- SnAlPtIrHf2Li2 (021) surface (Cc, No. 9): r2SCAN (remark: may be polar) surface energy per unit area 1.70 J m-2
- MoC (Amm2), (001) surface: r2SCAN surface energy per unit area 3.28 J m-2
- BiMgSrNaSe (111) surface (P4/nmm, No. 129): r2SCAN+rVV10 surface energy per unit area 0.57 J m-2
- Mg3MoN4 (P21/m), (100) surface: r2SCAN surface energy per unit area 0.70 J m-2
- ZrMnPd6 (P4/mmm), (111) surface: r2SCAN surface energy per unit area 1.83 J m-2
- AlGa2ZnMgAs3S2 (11-23) surface (R3m, No. 160): r2SCAN (remark: may be polar) surface energy per unit area 0.83 J m-2
- Mg2HgZnTe4 (I-4), (102) surface: r2SCAN+rVV10 surface energy per unit area 0.40 J m-2
- AlGa2ScO6 (01-12) surface (R3, No. 146): r2SCAN surface energy per unit area 1.54 J m-2
- AuPtDy (110) surface (I4mm, No. 107): r2SCAN surface energy per unit area 1.01 J m-2
- Zr4V3CrAs4 (Pm), (001) surface: r2SCAN surface energy per unit area 1.99 J m-2
- cobalt monoboride (01-12) surface (R-3m, No. 166), nonmagnetic calculation: r2SCAN surface energy per unit area 2.27 J m-2
- Mg2K2TeO6 (001) surface (C2/m, No. 12): r2SCAN surface energy per unit area 0.51 J m-2
- CrTe (F-43m), (331) surface: r2SCAN surface energy per unit area 0.24 J m-2
- Bi2InCdRb (110) surface (P21/m, No. 11): r2SCAN+rVV10 surface energy per unit area 0.38 J m-2
- LuCuO3 (P212121), (100) surface: r2SCAN+U surface energy per unit area 1.11 J m-2
- Y2ZrBi2Se (P63/mmc), (10-12) surface: r2SCAN (remark: perhaps lowered by a distortion) surface energy per unit area 0.83 J m-2
- rock-salt lanthanum monoselenide (100) surface: r2SCAN surface energy per unit area 0.54 J m-2
- WLaO3 (101) surface (Pnma, No. 62): r2SCAN (remark: may be polar) surface energy per unit area 1.43 J m-2
- Mn3TaN4 (P-43m), (110) surface: r2SCAN surface energy per unit area 1.81 J m-2
- AgSbTe (P2/c), (001) surface: r2SCAN+rVV10 surface energy per unit area 0.38 J m-2
- LaMg2H7 (P41212), (100) surface: r2SCAN surface energy per unit area 0.61 J m-2
- FeSc (112) surface (I4/mcm, No. 140): PBEsol surface energy per unit area 1.62 J m-2
- Pr2B4O8ICl (001) surface (P1, No. 1): r2SCAN+rVV10 surface energy per unit area 0.11 J m-2
- ZnMnCaP2 (0001) surface (P3m1, No. 156): r2SCAN surface energy per unit area 0.81 J m-2